Within DFT-LDA, Cs2HgClBr3 (Immm) is found to have a conduction-band effective mass of 0.53 m_e.

Within DFT-LDA, GaAgP₂S₆ (C2) is found to have a conduction-band effective mass of 0.30 m_e.

Tl2AgIrCl6 (P-3m1) was studied in TASK, where its conduction-band effective mass equals 1.78 m_e.

Sc2InGa3N6 (P-3m1) was studied in DFT (PBEsol), where its conduction-band effective mass equals 0.35 m_e.

YSi₂NbO₈ (I4̄) was studied in DFT (r2SCAN) (remark: doubtful), where its conduction-band effective mass equals 5.78 m_e.

CaKRbH₄ (I4mm) was studied in BEEF-vdW, where its conduction-band effective mass equals 0.85 m_e.

Within MS1, SrSn2Br5Cl (Cm) is found to have a conduction-band effective mass of 0.84 m_e.

InSbTeSSe (Pm) was studied in rSCAN, where its conduction-band effective mass equals 0.20 m_e.

Within DFT (PBEsol), Ga4AlP5 (I-4) (remark: doubtful) is found to have a conduction-band effective mass of 0.34 m_e.

Within r2SCAN+rVV10, HgMg₄Se₂Te₃ (Imm2) is found to have a conduction-band effective mass of 0.18 m_e.

Within r2SCAN+D3(BJ)-ATM, Ba₂C₂Te (C2/m) is found to have a conduction-band effective mass of 0.48 m_e.

Within LDA (VWN), BiLi₄Cs₂Sb (Pmm2) is found to have a conduction-band effective mass of 0.16 m_e.

AgMoFr₂Cl₆ (Fm3̄m) was studied in DFT (r2SCAN), where its conduction-band effective mass equals 0.46 m_e.

SnV2O6 (C2/c) was studied in DFT (r2SCAN) (remark: doubtful), where its conduction-band effective mass equals 2.27 m_e.

TaRbSCl₄ (C2) was studied in DFT-LDA, where its conduction-band effective mass equals 1.06 m_e.

Within rMGGAC, Pt₂Cs₄S₂TeSe (Cm) (remark: doubtful) is found to have a conduction-band effective mass of 1.06 m_e.

Zn₂AsBr (P4̄m2) was studied in DFT (PBEsol), where its conduction-band effective mass equals 0.11 m_e.

Within DFT (PBEsol), MgSrAsO₄F (C2/c) is found to have a conduction-band effective mass of 0.46 m_e.

Ba₄AsBr₂Cl₃ (Imm2) was studied in DFT (r2SCAN), where its conduction-band effective mass equals 0.52 m_e.

AuNa₂Cl (Fm3̄m) was studied in DFT (r2SCAN), where its conduction-band effective mass equals 0.31 m_e.

Within PBEsol+U, BeCdZn2O4 (R3m) is found to have a conduction-band effective mass of 0.24 m_e.

RbCsBr₂F₂ (I4mm) was studied in r2SCAN+D3(BJ), where its conduction-band effective mass equals 1.38 m_e.

In2S2Se (Imm2) was studied in mTASK, where its conduction-band effective mass equals 0.30 m_e.

Sc₂YLi₃S₃Te₃ (P31m) was studied in HLE16 (remark: doubtful), where its conduction-band effective mass equals 2.93 m_e.

ZrHfGe₂O₈ (I4̄m2) was studied in DFT (r2SCAN), where its conduction-band effective mass equals 0.53 m_e.

AgYS₂ (P4̄2₁m) was studied in HSE12s, where its conduction-band effective mass equals 0.54 m_e.

MnCu₂SiSe₂Te₂ (Fmm2) was studied in LMBJ, where its conduction-band effective mass equals 1.32 m_e.

Within DFT-LDA, WCdBa₂O₆ (I4/m) is found to have a conduction-band effective mass of 1.87 m_e.

GaInCu₂SeS₃ (Cm) was studied in hybrid DFT (HSE06), where its conduction-band effective mass equals 0.15 m_e.

Within MGGAC, LuAl2Ga2N5 (R3m) is found to have a conduction-band effective mass of 0.27 m_e.

Within rVV10, AlInSc₂N₄ (C2/m) (remark: doubtful) is found to have a conduction-band effective mass of 0.65 m_e.

Within DFT (PBEsol), PtZnLa₂O₆ (R3̄) is found to have a conduction-band effective mass of 1.45 m_e.